TiZnGa2 [P4/mmm], +1.5% uniaxial strain along [001]
functional: r2SCAN
DOS within ~0.2 eV of E$_{F}$: 0.273 states/eV per atom
Fermi-surface average of v$_{F}$: 6.954 10⁵ m/s

PbSiSe$_{3}$ [No. 160]
functional: PBE
DOS within ~0.2 eV of E$_{F}$: 0.230 states/eV per atom

ordered Ta$_{0.5}$Nb$_{0.5}$Ir [No. 123], +0.8% isotropic strain within the (001) plane
functional: r2SCAN
DOS within ~0.2 eV of E$_{F}$: 0.773 states/eV per atom
ΔE vs. the undeformed cell: 2.814 meV/atom
average in-plane normal stress (+ tensile, − compressive): 3.858 GPa

Pd3Ni3Sn2 [Pmm2]
functional: PBE
DOS within ~0.2 eV of E$_{F}$: 0.625 states/eV per atom

MnCoGeSi [No. 4], +2% biaxial strain parallel to (001), zero out-of-plane strain
functional: PBEsol
DOS within ~0.2 eV of E$_{F}$: 0.775 states/eV per atom
spin polarization near E$_{F}$: -35.77 %

SrMnPb2 [P4/nmm]
functional: SCAN
DOS within ~0.2 eV of E$_{F}$: 0.660 states/eV per atom
largest local magnetic moment (spin contribution): 4.007 μ_B

ordered VSn$_{0.5}$Ge$_{0.5}$H [No. 25]
functional: LDA
DOS within ~0.2 eV of E$_{F}$: 0.514 states/eV per atom

molybdenum tin nitride (MoSnN$_{2}$) [No. 166], under an applied pressure of 7.5 GPa
functional: PBE
DOS within ~0.2 eV of E$_{F}$: 0.631 states/eV per atom
Fermi-surface average of v$_{F}$: 4.051 10⁵ m/s

titanium(II) sulfide (TiS) [No. 187], uniaxial [0001] strain of +2%, laterally clamped
functional: PBEsol
remark: doubtful
DOS within ~0.2 eV of E$_{F}$: 0.183 states/eV per atom

Zr3Ti2N5 [I4/mmm]
functional: PBEsol
DOS within ~0.2 eV of E$_{F}$: 0.392 states/eV per atom

intermetallic RuCoAl$_{2}$ [No. 225], under uniaxial strain of -0.8% in the [111] direction
functional: PBEsol
DOS within ~0.2 eV of E$_{F}$: 0.516 states/eV per atom
Fermi-surface average of v$_{F}$: 4.656 10⁵ m/s
ΔE vs. the undeformed cell: 0.836 meV/atom
uniaxial tensile stress (negative in compression): -2.701 GPa

copper thallium fluoride (CuTlF$_{4}$) [No. 166]
functional: PBE+U
DOS within ~0.2 eV of E$_{F}$: 0.556 states/eV per atom
spin polarization near E$_{F}$: -70.83 %
largest local magnetic moment (spin contribution): 0.569 μ_B

titanium molybdenum nitride (Ti$_{2}$MoN$_{3}$) [No. 71]
functional: r2SCAN
DOS within ~0.2 eV of E$_{F}$: 0.438 states/eV per atom

CaFe2PAs [I4mm]
functional: PBEsol
DOS within ~0.2 eV of E$_{F}$: 0.450 states/eV per atom

SnCdSSe, sheet, on the lattice of SnGeSSe
functional: AM05
DOS within ~0.2 eV of E$_{F}$: 0.115 states/eV per atom

Fe3Pd [P-6m2]
functional: r2SCAN
DOS within ~0.2 eV of E$_{F}$: 1.036 states/eV per atom
Fermi-surface average of v$_{F}$: 2.661 10⁵ m/s
spin polarization near E$_{F}$: -73.35 %
largest local magnetic moment (spin contribution): 2.990 μ_B

ordered Si$_{0.5}$Sn$_{0.5}$ [No. 119], under an applied pressure of 4 GPa
functional: r2SCAN
DOS within ~0.2 eV of E$_{F}$: 0.365 states/eV per atom
Fermi-surface average of v$_{F}$: 13.08 10⁵ m/s

intermetallic TiMoCoAl$_{5}$ [No. 123], under uniaxial strain of +1.5% in the [100] direction
functional: PBE
DOS within ~0.2 eV of E$_{F}$: 0.722 states/eV per atom
ΔE vs. the undeformed cell: 0.498 meV/atom
uniaxial tensile stress (negative in compression): 1.067 GPa

intermetallic AuAgGa$_{2}$ [No. 225], with the lattice vectors of AuScGa$_{2}$
functional: LDA+SOC
DOS within ~0.2 eV of E$_{F}$: 0.366 states/eV per atom
Fermi-surface average of v$_{F}$: 10.96 10⁵ m/s

GaAl$_{2}$NSb$_{2}$ [No. 156]
functional: WC
DOS within ~0.2 eV of E$_{F}$: 0.207 states/eV per atom

cubic Laves phase CaIr$_{2}$
functional: vdW-DF2
DOS within ~0.2 eV of E$_{F}$: 1.090 states/eV per atom
shear modulus (VRH average): 46.72 GPa
Young's modulus E in the Hill approximation: 125.4 GPa
stiffness matrix element C11: 177.9 GPa
stiffness matrix element C12: 109.7 GPa
stiffness matrix element C44: 57.71 GPa

TbRhSi3 [I4mm], +1.5% biaxial strain in the (001) plane
functional: PBE
DOS within ~0.2 eV of E$_{F}$: 1.083 states/eV per atom
spin polarization near E$_{F}$: -71.59 %
largest local magnetic moment (spin contribution): 5.676 μ_B
ΔE vs. the undeformed cell: 4.125 meV/atom
average in-plane normal stress (+ tensile, − compressive): 2.619 GPa

NbSeS, two-dimensional crystal
functional: PBEsol
DOS within ~0.2 eV of E$_{F}$: 0.891 states/eV per atom

intermetallic Nb$_{3}$W$_{4}$Mo [No. 35], -2% isotropic strain within the (001) plane
functional: PBE
DOS within ~0.2 eV of E$_{F}$: 0.626 states/eV per atom
ΔE vs. the undeformed cell: 17.97 meV/atom
average in-plane normal stress (+ tensile, − compressive): -8.551 GPa